CdSiSe2 (P-6m2, no. 187), cell parameters taken from CdSiS2 by rev-vdW-DF2 -> average distance from each atom to its closest neighbor 2.461 Å, average first-shell bond length around the Se site 2.411 Å
strontium hafnium tin oxide (Sr2HfSnO6) (P4/mmm, no. 123), under 2.5 GPa pressure by DFT-PBEsol -> average volume per atom 13.4 Å³/atom
VWS4 (Cm), on the lattice of NbWS4 by PBE+D3(BJ) -> average DOS within approximately ±0.2 eV of the Fermi level 0.475 states/eV per atom
MnAl2TiO6 (R3) by PET-OMat-S (machine-learned potential) (remark: without LO-TO splitting) -> highest-frequency Γ mode without LO–TO splitting 729 cm⁻¹
indium aluminum antimonide (InAlSb2) (P-4m2, no. 115), -2.25% biaxial (001) strain at constant perpendicular cell length by DFT-PBE -> computed minimum direct energy gap 0.516 eV
SrTiO3 (strontium titanate) (P4mm, no. 99) by DFT-PBEsol -> formation energy -3.28 eV atom⁻¹; vs experimental value: SrTiO3 (Pm-3m): formation enthalpy = -1672.4 kJ/mol, or -3.4666 eV/atom (298 K)
hexagonal Na3Sb (P63/mmc) by DFT-r2SCAN -> Hill-averaged shear modulus G_H 13.85 GPa, VRH Young's modulus 34.11 GPa, second-order elastic constant C11 46.10 GPa, second-order elastic constant C12 15.50 GPa, second-order elastic constant C13 4.24 GPa
AgO (silver(II) oxide) (P42/mmc, no. 131), (001) biaxial strain, ε = -0.8% by DFT-PBEsol (remark: without LO-TO splitting) -> highest-frequency Γ mode without LO–TO splitting 480 cm⁻¹